{"compound": "tetragonal B4OsTa4W", "space_group": "P4/mnc, No. 128", "method": "PBE", "theoretical band gap Eg [eV]": 0.00}
{"compound": "monoclinic NiS4Zr2", "space_group": "Pm, No. 6", "method": "r2SCAN", "density ρ [g/cc]": 4.51, "energy above the lowest-energy combination of other phases [meV/atom]": -22, "energy of cohesion [eV per atom]": 5.55}
{"compound": "rhombohedral Fe11Ni12O32Ti", "space_group": "R32, No. 155", "method": "r2SCAN+U", "cell volume per atom [Å3/atom]": 10.3}
{"compound": "trigonal IrKS2", "space_group": "P-3m1, No. 164", "method": "PBE", "density ρ [g/cc]": 5.91, "energy above the lowest-energy combination of other phases [meV/atom]": 9, "energy of cohesion [eV per atom]": 4.29}
{"compound": "Hf3Co4Cu2Al3", "space_group": "P-3m1", "method": "r2SCAN", "magnetic moment per atom [μB per atom]": 0.33}
{"compound": "TlAgS", "space_group": "P4/nmm", "method": "HSE06", "theoretical Eg (direct) [eV]": 1.43}
{"compound": "tetragonal Be2Li2Se4Zn", "space_group": "I-42m, No. 121", "method": "r2SCANh", "cell volume per atom [Å3/atom]": 18.4}
{"compound": "CsRbAgF6", "space_group": "I-4m2", "method": "r2SCAN", "cell volume per atom [Å3/atom]": 19.3}